Calculations on Hg₅At₂ (C2/m, no. 12) with r2SCAN+rVV10 yield an energy above the hull (EAH) of 9 meV/atom, a mass per unit volume of 10.51 g/cm3 and an energy of formation including the spin-orbit interaction of -0.055 eV atom⁻¹.
Calculations on C2H3N5O2 (P21/c) with r2SCAN+rVV10 yield a m*_DOS (electrons) of 18 m₀, an effective conduction band density of states (300 K) of 1.9e+21 cm⁻³, an energy separation between the two lowest conduction bands of 0.00 eV, a hole effective mass mp* of 23 m₀, a valence band DOS mass of 18 m₀ and a hole effective density of states (Nv) at 300 K of 1.9e+21 cm⁻³.